At the HSE12 level, Cs2SrMgBi2 (P-4m2) shows a bulk modulus B0 of 16 GPa. At the PET-OMAD-S+D3(BJ) (machine-learned potential) level, ScBiAs2Se4Te2 (Cm) shows a bulk modulus B0 of 48 GPa. At the DFT (PBEsol) level, TiNbSb (I4/mmm) shows a bulk modulus B0 of 134 GPa. At the MACE-MPA-0 (machine-learned potential) level, InCuSrS3 (Cmcm, orthorhombic) shows a bulk modulus B0 of 51 GPa. At the MACE-MPA-0 (machine-learned potential) level, MgGaZnTa (I-4m2, tetragonal) shows a bulk modulus B0 of 111 GPa. At the PET-OMAD-S (machine-learned potential) level, InBP2 (Pmc2_1, orthorhombic) shows a bulk modulus B0 of 100 GPa. At the SevenNet-0 (machine-learned potential) level, Ru6Nb2B (Fm-3m, cubic) shows a bulk modulus B0 of 236 GPa. At the PET-OMat-S (machine-learned potential) level, Ni6TaSi4 (P-6m2, hexagonal) shows a bulk modulus B0 of 194 GPa. According to PET-OMAD-S (machine-learned potential), Al2In3NSb4 (R3m, rhombohedral) has a bulk modulus B0 of 50 GPa. At the hybrid DFT (HSE06) level, Nb5Cu (Cmmm, orthorhombic) shows a bulk modulus B0 of 177 GPa. According to PET-OMAD-S (machine-learned potential), BeLiAs (P6_3mc, hexagonal) has a bulk modulus B0 of 67 GPa. According to PBEsol+D3(BJ)-ATM, AlNaAsH (P6_3mc, hexagonal) has a bulk modulus B0 of 41 GPa. According to WC, Ag2PdBr6 (P-31m, trigonal) has a bulk modulus B0 of 54 GPa. At the SevenNet-0 (machine-learned potential) level, NiRh2Mo3 (P-6m2, hexagonal) shows a bulk modulus B0 of 211 GPa. At the hybrid DFT (HSE06) level, InBSb2 (P-4m2, tetragonal) shows a bulk modulus B0 of 66 GPa. According to DFT (PBEsol), CuScSe2 (P-42_1m, tetragonal) has a bulk modulus B0 of 73 GPa. At the HSE06+D3(BJ) level, SnIn2GeTe6 (P31m, trigonal) shows a bulk modulus B0 of 34 GPa. According to DFT (PBEsol), GaNaGeSe2S2 (C2, monoclinic) has a bulk modulus B0 of 24 GPa. At the PET-OMat-S (machine-learned potential) level, AgBa2Sb (R3m, rhombohedral) shows a bulk modulus B0 of 16 GPa. According to Stillinger-Weber (force field), CdZn3TeSSe2 (Amm2) has a bulk modulus B0 of 73 GPa. According to MACE-MPA-0 (machine-learned potential), WSiC2 (Pmn2_1, orthorhombic) has a bulk modulus B0 of 182 GPa. At the HSE06+D3(BJ) level, ZnN2F2 (C2/m, monoclinic) shows a bulk modulus B0 of 24 GPa. At the PET-OMAD-S (machine-learned potential) level, delafossite silver aluminum oxide (R-3m, rhombohedral) (pressurized to 3 GPa) shows a bulk modulus B0 of 179 GPa. According to MACE-MPA-0 (machine-learned potential), LiZn9 (P4/mmm, tetragonal) (remark: doubtful: the cell is unstable against strain in DFT) has a bulk modulus B0 of 55 GPa. At the HISS level, NaIr2 (Fd-3m) shows a bulk modulus B0 of 175 GPa. At the DFT (PBEsol) level, IrPtNiSi3 (R3m) shows a bulk modulus B0 of 158 GPa. According to PET-OMat-S (machine-learned potential), ZnPtIrTa (I-4m2, tetragonal) has a bulk modulus B0 of 232 GPa. At the DFT (PBEsol) level, ZrTiC2 (Pmmn) shows a bulk modulus B0 of 247 GPa. According to DFT (PBEsol), Ti4Ta2CN2 (C2, monoclinic) has a bulk modulus B0 of 234 GPa. At the DFT (PBEsol) level, Co3IrHf2 (R-3m, rhombohedral) (remark: doubtful: it relaxed to a cell whose proportions differ from the given one's by over 8%) shows a bulk modulus B0 of 233 GPa. According to MACE-MPA-0 (machine-learned potential), SnVTi2 (Ama2, orthorhombic) has a bulk modulus B0 of 115 GPa. According to PET-OMat-S (machine-learned potential), LaAu2Ga2 (I4/mmm) has a bulk modulus B0 of 83 GPa.